{"compound": "thortveitite (scandium disilicate)", "system": "external pressure of 10 GPa", "method": "G0W0+BSE", "extinction coefficient at 193 nm": 0.000}
{"compound": "sodium aluminum tungstate", "space_group": "P-3m1, trigonal", "method": "r²SCAN", "remark": "doubtful: two programs disagree under PBEsol", "extinction coefficient at 193 nm": 0.935}
{"compound": "NaZrPO5", "space_group": "C2/c, monoclinic", "system": "+3.6% equibiaxial strain in (001)", "method": "GGA-PBEsol", "remark": "doubtful", "extinction coefficient at 193 nm": 0.663}
{"compound": "BaSrAgSb", "space_group": "F-43m, cubic", "method": "GGA-PBEsol", "extinction coefficient at 193 nm": 1.558, "birefringence (extraordinary less ordinary index)": 0.000}
{"compound": "Mg2ZnS2Se", "space_group": "I4mm, tetragonal", "method": "GGA-PBEsol", "extinction coefficient at 193 nm": 2.179}
{"compound": "BaSrAgP", "space_group": "F-43m", "method": "GGA-PBEsol", "extinction coefficient at 193 nm": 1.781, "birefringence (extraordinary less ordinary index)": 0.000}
{"compound": "CaSn2S3", "space_group": "P-3m1, trigonal", "method": "GGA-PBEsol", "extinction coefficient at 193 nm": 1.946}
{"compound": "CaGeS2", "space_group": "Fd-3m, cubic", "method": "GGA-PBEsol", "extinction coefficient at 193 nm": 2.599}
{"compound": "Sc6TeO12", "space_group": "R-3, rhombohedral", "method": "HSE", "remark": "doubtful: two programs disagree under PBEsol", "extinction coefficient at 193 nm": 0.117}
{"compound": "Rb2TlPO4", "space_group": "Imm2, orthorhombic", "method": "GGA-PBEsol", "extinction coefficient at 193 nm": 1.104}
{"compound": "PSeCl", "space_group": "P2_1/m, monoclinic", "method": "r2SCAN+D3(BJ)", "remark": "doubtful: it relaxed to a cell whose proportions differ from the given one's by over 8%", "extinction coefficient at 193 nm": 2.130}
{"compound": "Sc2MnTeO8", "space_group": "Cmmm, orthorhombic", "system": "nonmagnetic calculation", "method": "GGA-PBEsol", "extinction coefficient at 193 nm": 1.562}
{"compound": "Cs2MoF6", "space_group": "P-3m1, trigonal", "method": "GGA-PBEsol", "remark": "doubtful: two programs disagree under PBEsol", "extinction coefficient at 193 nm": 0.856}
{"compound": "Hf6PtAl2", "space_group": "P-62m, hexagonal", "method": "GGA-PBEsol", "remark": "doubtful: two programs disagree under PBEsol", "extinction coefficient at 193 nm": 2.041}
{"compound": "Al3AsS3", "space_group": "Cm", "method": "GGA-PBEsol", "extinction coefficient at 193 nm": 2.209}
{"compound": "AsSeCl", "space_group": "P21/m", "method": "DFT-LDA", "extinction coefficient at 193 nm": 1.858}